{"compound": "TlNp6O18", "space_group": "P1", "method": "r2SCAN+U", "V/N [Å^3/atom]": 18}
{"compound": "Cr2NiPt9", "space_group": "P4/mmm", "method": "r2SCAN", "density of states at the Fermi energy including spin-orbit interaction [per eV per atom]": 1.20, "cohesive energy with SOC [eV per atom]": 5.06}